Compound	Symmetry	System	Method	Remark	Surface energy σ [J/m2]	experimental value
PrCo2Si2	I4/mmm	(100) surface, 3.9 Å film	SevenNet-0 (machine-learned potential)	-	1.5	-
Hf4CuZn(110) slab	P4/mmm, no. 123	4.5 Å slab	MACE-MPA-0 (machine-learned potential)	-	1.6	-
CaIr2In7(100) slab	I4/mmm, no. 139	9.1 Å slab	optB88-vdW	doubtful: it includes the strain energy of another functional's geometry	0.9	-
LaRhNiSi2(100) slab	P4/nmm, no. 129	8.2 Å slab	r²SCAN	-	1.7	-
Ga2Al3N5(110) slab	I4/mmm, no. 139	8.2 Å slab	BLYP	doubtful: it includes the strain energy of another functional's geometry	0.5	-
InGa4As5(100) slab	I-4m2, no. 119	4.1 Å slab	r²SCAN	-	0.5	-
Sc2RuCo(110) slab	P4/mmm, no. 123	8.8 Å slab	HSE06	doubtful: it includes the strain energy of another functional's geometry	2.2	-
Ca2Zn3In(010) slab	Cm, no. 8	6.8 Å slab	PBEsol	-	1.0	-
BaZnGa(010) slab	Pnma, no. 62	9.7 Å slab	vdW-DF-cx	doubtful: it includes the strain energy of another functional's geometry	1.0	-
MnSe2O5(001) slab	C2/c, no. 15	10.2 Å slab	r²SCAN+rVV10	doubtful: it includes the strain energy of another functional's geometry	0.4	-
Be2HgZn3S6	C2	(100) surface, 16.7 Å film	PET-MAD-S 1.6+D3(BJ) (machine-learned potential)	-	0.7	-
Cd2Zn3STe4(11-20) slab	R3m, no. 160	8.6 Å slab	LDA	doubtful: it includes the strain energy of another functional's geometry	0.3	-
Ag2CdSiS3Te(010) slab	Cm, no. 8	7.9 Å slab	r²SCAN+SOC	doubtful: it includes the strain energy of another functional's geometry	0.3	-
Ga(010) slab	Cmcm, no. 63	16.0 Å slab	HSE06	doubtful: it includes the strain energy of another functional's geometry	0.6	Ga (Cmce): mean surface energy 0.767 J/m² (283 to 293 K)
Fe2P2O7(010) slab	C2/m, no. 12	4.0 Å slab	optPBE-vdW	doubtful: it includes the strain energy of another functional's geometry	0.8	-
In2GeS(110) slab	I-42d, no. 122	4.2 Å slab	sX-LDA	doubtful: it includes the strain energy of another functional's geometry	0.4	-
MgZrIrIn	F-43m	(110) surface, 9.3 Å film	TPSS	doubtful: it includes the strain energy of another functional's geometry	1.6	-
Sc3AuGa2(110) slab	P4/mmm, no. 123	4.8 Å slab	PBEsol	-	1.4	-
Ta8Ru	I4/mmm	(110) surface, 20.7 Å film	BEEF-vdW	doubtful: it includes the strain energy of another functional's geometry	2.7	-
Zr4InC2S(11-20) slab	P-6m2, no. 187	8.4 Å slab	SevenNet-0 (machine-learned potential)	-	1.6	-
TiCrAs(10-10) slab	P-62m, no. 189	17.0 Å slab	CHGNet 0.3.0 (machine-learned potential)	-	1.1	-
CaPdCuGa(11-20) slab	R3m, no. 160	4.3 Å slab	r²SCAN+SOC	doubtful: it includes the strain energy of another functional's geometry	1.1	-
Sr2PtH6(110) slab	Cmce, no. 64	5.1 Å slab	HSE06	-	0.6	-
NdScO3	Pnma	(100) surface, 5.7 Å film	MACE-MPA-0 (machine-learned potential)	-	1.1	-
Co4Ni5	I4/mmm	(001) surface, 6.9 Å film	r²SCAN	-	2.5	-
NiBi3	Pnma	(010) surface, 10.2 Å film	MACE-MPA-0 (machine-learned potential)	-	0.4	-
Pd5Au7(100) slab	C2/m, no. 12	12.8 Å slab	r²SCAN+SOC	doubtful: it includes the strain energy of another functional's geometry	1.4	-
Sc2Co3Al(10-10) slab	P63/mmc, no. 194	13.0 Å slab	r²SCAN	doubtful: the reference from which the result counts may be unsound	1.7	-
KICl2(001) slab	C2/c, no. 15	17.3 Å slab	r²SCAN+D3(BJ)-ATM+SOC	-	0.1	-
Au5Al(10-10) slab	P-62m, no. 189	17.2 Å slab	PBEsol	-	1.2	-
TiCuB(001) slab	Cmcm, no. 63	4.5 Å slab	PBEsol	-	3.0	-
In3BiSe(100) slab	P21/m, no. 11	19.5 Å slab	HSE06	doubtful: it includes the strain energy of another functional's geometry	0.4	-